SrAg2SeTe (P3m1) by PBEsol (remark: doubtful: the gap is so narrow that the bands may be inverted) => electron effective mass 0.07 m_e
WP4 (C2/c) by TM => atomic volume 15.9 Å³/atom